Calculated properties

[DFT-r2SCAN] Ac2O2S in #164: dNN(Ac–O) = 2.50 Å, dNN(Ac–S) = 3.16 Å
[DFT-r2SCAN] CaFeRuB2 in I-4m2: saturation magnetization = 0.32 T, degree of spin polarisation at the Fermi energy = -70 %
[DFT-r2SCAN] Li2PuN2 in #164: optical absorption per unit volume of a small spherical particle in water between 400 and 700 nm = 8.8 μm²/μm³, optical absorption per unit volume of a small spherical particle in water between 700 and 1350 nm = 6.2 μm²/μm³
[DFT-r2SCAN] Li2ZnSi in P63/mmc: shear modulus G = 46.1 GPa, tensile modulus = 105 GPa, negative ratio of transverse to axial strain = 0.14, density = 2.85 g/cm3, hydrostatic bulk modulus = 46.0 GPa, universal anisotropy = 0.86
[DFT-r2SCAN] K3MnH5 in I4/mcm: antiferromagnetic-to-paramagnetic transition temperature = 50 K, TMF = 86 K, Curie–Weiss θ = -92 K, magnon energy bandwidth = 8.9 meV, maximum spin-wave velocity = 5.0 km s⁻¹, smallest spin wave velocity = 1.4 km s⁻¹
[DFT-r2SCAN] Rh5Pt4Ga4 in #87: spectral width of the hyperbolic regime = 0.00 eV, mean imaginary part of the interband dielectric function from 800 to 2500 nm = 57
[r2SCAN+rVV10] La3RuBi in #194: average partial charge on lanthanum by Bader partitioning = 1.05 e, average partial charge on ruthenium by Bader partitioning = -1.47 e, average partial charge on bismuth by Bader partitioning = -1.68 e
[DFT-r2SCAN] Ba2Au3Ga6 in P-62m: reflectance dip wavelength = 470 nm, reflectivity at the dip = 50 %
[DFT-r2SCAN] BaCu2Sb2 in #129: 5p orbital population per Sb atom (occupied states) = 4.1, occupied Sb 5p band center relative to the Fermi level = -2.89 eV
[r2SCAN+rVV10 shifted to the HSE06 gap] C5H5Cs in Pnma: photon energy hν at the 1 per micron onset of direct absorption = 5.10 eV, computed blueshift of the absorption onset from the bandgap = 0.07 eV, photon energy hν at the 10 per micron onset of direct absorption = 5.36 eV, direct optical absorption coefficient α at λ = 589 nm = 0.00 per μm, maximum theoretical PV efficiency for a 0.5-micrometer-thick absorber (direct absorption only) = 0.0 %
[DFT-r2SCAN] Ag2ScF6 in Pnnm: ħω_p = 0.21 eV, vF,rms = 0.75 ×10⁵ m/s, ρ0 × λ = 924 ×10⁻¹⁶ Ω m², minimum plasma energy ħω_p = 0.12 eV, maximum plasma energy ħω_p = 0.30 eV, ρλ along the most favorable axis = 511 ×10⁻¹⁶ Ω m²
[r2SCAN+rVV10] GdAsTe in #62: electron effective mass along b = 0.21 m_e, electron effective mass along c = 0.25 m_e, effective electron mass in the a direction = 0.30 m_e
[r2SCAN shifted to the HSE06 gap] Sm2Si2O7 in #14: n(0) = 1.81, clamped-ion dielectric permittivity ε(∞) = 3.27, n at 589 nm = 1.83, optical birefringence (λ → ∞) = 0.025, birefringence (λ = 589 nm) = 0.026, Abbe number = 62; vs expt.: Sm2Si2O7 (phase not stated): refractive index 1.775 (at 589 nm, greatest principal value)
[DFT-r2SCAN] Ba3O2F in Immm: DOS at EF = 0.26 per eV per atom
[DFT-r2SCAN] YRhAl4 in #63: interband ε2 at 3 eV = 14, interband ε2 at 5 eV = 7.8
[DFT-r2SCAN] Rb2CaSnO4 in #82: effective mass of electrons = 0.46 m_e
[r2SCAN+rVV10] TlAgSnBr6 in #163, 119Sn nuclear gamma resonance (NGR) spectrum: Sn isomer shift relative to CaSnO3 or SnO2 = 1.14 mm/s, quadrupole splitting ΔEQ of Sn = 0.01 mm/s, principal component of the electric field gradient at the tin site = -0.128 ×10²¹ V/m², tin electric field gradient (EFG) asymmetry parameter = 0.00
[DFT-r2SCAN] VIrP in #62: 3d orbital population per V atom (occupied states) = 4.0, DOS-weighted average of E − E_VBM over occupied V 3d states = -1.85 eV, 5d orbital population per Ir atom (occupied states) = 7.9, DOS-weighted average of E − E_VBM over occupied Ir 5d states = -4.11 eV, 3p orbital population per P atom (occupied states) = 3.6, DOS-weighted average of E − E_VBM over occupied P 3p states = -5.94 eV
[r2SCAN+rVV10] SnSb11 in #156: DOS at EF = 0.25 per eV per atom
[r2SCAN+rVV10] PdSiSe3 in #12: elastic constant C46 = 2.9 GPa
[DFT-r2SCAN] IrPdGe2 in P21/m: optical absorption per unit volume of a small spherical particle in water between 400 and 700 nm = 12 μm²/μm³, optical absorption per unit volume of a small spherical particle in water between 700 and 1350 nm = 5.1 μm²/μm³
[DFT-r2SCAN] LaGa2 in #191: abs(CQ) for Ga = 0.867 MHz, highest zero-field quadrupole resonance frequency of the Ga nuclei = 0.434 MHz
[r2SCAN+rVV10] La4PtTeSe2 in P2/m: 5s orbital population per Te atom (occupied states) = 1.5, occupied Te 5s band center relative to the Fermi level = -11.96 eV, 5p orbital population per Te atom (occupied states) = 4.3, occupied Te 5p band center relative to the Fermi level = -3.69 eV, 4p orbital population per Se atom (occupied states) = 4.5, occupied Se 4p band center relative to the Fermi level = -4.09 eV
[DFT-r2SCAN] Ca3Ni3Cu in Cmcm: reflectance (λ = 450 nm) = 51 %, reflectance (λ = 550 nm) = 52 %, reflectance (λ = 633 nm) = 52 %, reflectance (λ = 650 nm) = 51 %